First-principles data

AlIn₂GaAs₂P₂ [Cmm2] / LDA (remark: doubtful: it includes the strain energy of another functional's geometry) / energy of mixing from AlIn2GaAs4 and AlIn2GaP4 in the P-42m structure 5.902 meV/atom
Mg₂Zn₃O₅ [R3m], neutral Mg on the Zn site (site 1 of 3), 30-atom cell / PBE / mean outward shift of the defect site's first shell of neighbours -0.020 Å / largest shift of a host atom 0.037 Å
MgZnO₂ [P4/mmm], (110) face, 4.2 Å film / HSE06@PBE / electron affinity 3.00 eV
InAlAsSb [R3m], neutral As-on-Sb antisite, 28-atom cell, from the pure elements / PET-OMat-S (machine-learned potential) / defect formation energy -0.42 eV
LiTiO₂ [I4₁/amd], (100) face, 8.1 Å film / PBEsol / density of states within about 0.2 eV of the Fermi level 0.262 states/eV per atom
CoCuGe₂ [Pmn2₁], substitutional Pd on the Co site, 25% Pd / AM05 / density of states within about 0.4 eV of the Fermi level 0.402 states/eV per atom
TiMo₃Se₃Te₅ [P3m1], substitutional As on the Se site (site 3 of 3), 1 in 9 / rev-vdW-DF2 / density of states within about 0.4 eV of the Fermi level 0.379 states/eV per atom
zinc blende BeSe / HSE06@PBE / calculated band gap 3.49 eV [measured: band gap 4.2 eV]
Al₂In₂AsSb₃ [Cmm2] / HSE06 / calculated band gap 0.86 eV
Mg₂ZnO₃ [Immm], (001) face, 17.9 Å film / PBEsol / surface energy 2.20 J/m²
Pd₁₂ZrGe₂Si₃ [P-6] / r²SCAN+rVV10 / density of states within about 0.4 eV of the Fermi level 0.219 states/eV per atom
NaLiTaNbO₆ [R3] / PBE / highest zone-centre vibration of the computed cell 890.5 cm⁻¹ / energy of mixing from NaLiNb2O6 and NaLiTa2O6 in the R3 structure 2.149 meV/atom